First-principles data

Li2Co12Ni7 (#10)
functional: DFT-r2SCAN
cell volume per atom: 11 Å³ per atom

LiNbO3-type ZnSnO3
functional: DFT-r2SCAN
incompressibility: 195 GPa